Calculated properties

Crystal & Space group & Case & Method & Remark & ¹⁹F isotropic hyperfine interaction A_iso [MHz] & Axial component b of the fluorine-19 hyperfine interaction (A∥ = a_iso + 2b) [MHz] \\
\hline
4H-SiC & P6₃mc, hexagonal & F_C-Nᵢ complex, 4H polytype, charge +1, spin 1/2, on the hexagonal site of C, about Cs symmetry, nucleus: F with 1 Si at 1.62 Å, part of the defect, 1.96 Å from the atom with the most spin & HSE & a lower, rearranged state exists; in a test radical the isotropic part was over 25% off the all-electron value & 548 & 171 \\
m-HfO₂ & - & F_O-Fᵢ complex, charge -1, spin 1/2, on the O site with 3 Hf at a mean 2.08 Å, about C1 symmetry, nucleus: F with 3 Hf at 2.19 to 2.65 Å, 1 F at 2.23 Å and 3 O at 2.35 to 2.47 Å, part of the defect, 2.65 Å from the atom with the most spin & PBEsol on HSE06 geometries & in a test radical the isotropic part was over 25% off the all-electron value & 28.9 & 2.42 \\